First-principles data

| Compound | System | Theory | Remark | Anharmonic wavenumber estimated from a Morse potential [cm-1] |
|---|---|---|---|---|
| (0001) surface of β-Si3N4 bearing 6.0 NH2 and 6.0 NH per square nanometer | band of the symmetric N-H stretch of weakly hydrogen-bonded NH2 bonded to Si (5 modes per cell) at the reacting site before the step N-MoF5* + N2H4 → N-MoF4(NHNH2)* + HF (earlier: MoF6 binds at N-H and loses F as HF; one surface proton had also moved), 1.5 nm² surface cell | r²SCAN+rVV10 | such values missed their lab check in r2SCAN+rVV10; rough for a hydrogen-bonded group | 3357 |
| a-SiO2 terminated by OH at an areal density of 4.1 nm⁻² | band of the O-H stretch of hydrogen-bonded OH bonded to Si (one mode per cell) at the reacting site before the step O-H* + O-HfBr3* → (O)2HfBr2* + HBr (earlier: HfBr4 binds at O-H and loses Br as HBr), 1.5 nm² surface cell | r²SCAN+rVV10 | such values missed their lab check in r2SCAN+rVV10; one small patch, and a learned potential made the glass; rough for a hydrogen-bonded group | 3281 |